First-principles data

formula	symmetry	case	theory	remark	result
monoclinic TiZr2Pb3O9	Pm, monoclinic	+2% biaxial strain in the (001) plane	HSEsol	-	calculated band-gap energy 3.62 eV
trigonal TiZrHfSe6	P3m1, trigonal	-	r²SCAN	doubtful: it includes the strain energy of another functional's geometry	ΔEf -1.07 eV per atom
PbCd3S2Se2	Cm	-1% biaxial strain in the (100) plane	PBEsol	-	lattice constant a 15.79 Å; unit-cell edge length b 4.210 Å; c 7.380 Å; ρ 5.634 g/cm^3; nearest-neighbor distance averaged over all atoms 2.600 Å; shortest Se nearest-neighbour distance 2.603 Å
orthorhombic Fe2SrO3	Cmmm, orthorhombic	-	PBEsol	-	ΔEf -1.62 eV per atom
tetragonal TaTiVC3	I4mm, tetragonal	+0.8% biaxial strain in the (001) plane	PBE	-	average DOS within approximately ±0.2 eV of the Fermi level 0.441 states/eV per atom; E_strained − E_unstrained 2.824 meV per atom; ⟨σ∥⟩ (tension positive) 5.304 GPa
VO2	-	2D slab	LDA	-	work function φ 6.65 eV
rhombohedral ZnCdS2	R3m, rhombohedral	-3% biaxial strain in the (0001) plane	Stillinger-Weber (force field)	-	V/N 21.3 A^3/atom
GeSb2SeTe3	R3m	-2.25% uniaxial strain along [11-20], other dimensions held	rev-vdW-DF2	-	E_strained − E_unstrained 3.997 meV per atom; uniaxial stress (+ tensile, − compressive) -1.937 GPa
rhombohedral NiCoMn2Sb2	R3m, rhombohedral	at 6 GPa	PBEsol	-	V/N 15.4 A^3/atom
SnSi5	P3m1	-	PBEsol	-	elastic tensor component C44 43.69 GPa; Poisson's ratio from the Hill-averaged bulk and shear moduli 0.256; Vickers hardness (empirical model) 6.968 GPa; vL (polycrystal) 6.593 km s⁻¹; shear sound speed (polycrystalline) 3.778 km s⁻¹; ΘD (elastic) 444.7 K
orthorhombic PbGe7	Pmm2, orthorhombic	-	PET-MAD-S 1.6 (machine-learned potential)	-	V/N 25.2 A^3/atom
RbNaH2O2	Pm	-	PBE	doubtful: it includes the strain energy of another functional's geometry	ΔEf -1.25 eV per atom
rhombohedral TiHfCN	R3m, rhombohedral	on the lattice of HfZrCN	PBEsol	-	nearest-neighbor distance averaged over all atoms 2.274 Å; mean distance between the titanium site and the 6 closest atoms 2.272 Å
tetragonal PbCsBr2Cl	P4/mmm, tetragonal	+1.6% biaxial strain in the (100) plane, other dimensions held	SevenNet-0+D3(BJ) (machine-learned potential)	-	E_strained − E_unstrained 3.568 meV per atom; ⟨σ∥⟩ (tension positive) 0.859 GPa
tetragonal Pt3CoFe4	I4/mmm, tetragonal	-1.2% biaxial strain in the (001) plane	r²SCAN	-	calculated band-gap energy 0.00 eV
cubic AlLaO3	-	-	PBEsol	doubtful	orientationally averaged effective hole mass (harmonic average) 0.891 m_e